We ran r2SCAN+rVV10 on C$_{19}$H$_{14}$BrNO$_5$ (No. 4) and found that its mean Bader basin volume V$_{Bader}$ of C is 9.4 Å3, its mean Bader basin volume V$_{Bader}$ of H is 6.3 Å3, its mean Bader basin volume V$_{Bader}$ of O is 16.2 Å3, its mean Bader basin volume V$_{Bader}$ of N is 6.1 Å3 and its mean Bader basin volume V$_{Bader}$ of Br is 38.2 Å3.
We ran HSE on ThPSe (P4/nmm) and found that its calculated E$_g$ (with SOC) is 0.00 eV.
When CoPd3O6 (Cmmm) is calculated with r2SCAN+U, the electron effective mass along c is 1.5 mₑ, the electron effective mass along the a axis is 1.5 mₑ and the m$_e$*[010] is 2.5 mₑ.
We ran r²SCAN on Ti$_5$CaSr$_2$Ba$_2$O$_{15}$ (No. 6) and found that its n-type DOS effective mass is 1.3 mₑ, its effective density of states in the conduction band at room temperature is 3.9e+19 cm^-3, its energy separation between the two lowest conduction bands is 0.27 eV, its hole effective mass is 1.6 mₑ, its effective hole mass for density of states calculations is 2.7 mₑ and its N$_v$ at room temperature is 1.1e+20 cm^-3.
When LaInCl4 (Pnma) is calculated with r2SCAN+rVV10, the energy above hull (E$_{hull}$) is 3 meV per atom, the energy of cohesion is 4.27 eV atom⁻¹ and the crystal density is 4.12 g/cm³.
We ran r²SCAN on Y2Pt8B (Amm2) and found that its resistivity–mean free path product along the worst axis is 31.4 ×10⁻¹⁶ Ω m².
We ran r²SCAN on Al$_8$ZnIr$_2$ (No. 12) and found that its number of interstitial electrons per formula unit is 0.58.
When PtNi$_4$Ti (No. 191) is calculated with r²SCAN, the principal EFG component V$_{zz}$ at the Ti site is -2.14 ×10²¹ V/m², the asymmetry parameter of the electric field gradient at Ti is 0.00, the Ti quadrupolar coupling magnitude is 12.8 MHz, the highest nuclear quadrupole resonance frequency of titanium is 2.74 MHz, the principal EFG component V$_{zz}$ at the Ni site is -1.81 ×10²¹ V/m² and the asymmetry parameter of the electric field gradient at Ni is 0.00.
We ran r²SCAN on Pr$_{21}$Fe$_8$C$_{12}$Bi$_7$ (No. 225) and found that its bulk modulus B$_0$ is 67 GPa.
When InPd$_6$Te$_2$ (No. 189) is calculated with r²SCAN, the modulus of elasticity in shear is 16.9 GPa, the tensile modulus is 48.4 GPa, the Poisson's ratio (μ) is 0.44, the crystal density is 10.3 g/cm³, the bulk modulus (K) is 120 GPa and the A^U is 0.46.
We ran r2SCAN+SOC on TiCoPtGa (F-43m) and found that its μ$_{orb}$ of Ti (spins ∥ a) is 0.011 Bohr magnetons, its μ$_{orb}$ of Co (spins ∥ a) is 0.029 Bohr magnetons and its μ$_{orb}$ of Pt (spins ∥ a) is 0.016 Bohr magnetons.
We ran r2SCAN+rVV10 on TiInAu$_3$Te$_4$ (No. 215) and found that its closest Ti–Te contact distance is 2.64 Å, its closest Au–Te contact distance is 2.77 Å and its closest In–Te contact distance is 3.02 Å.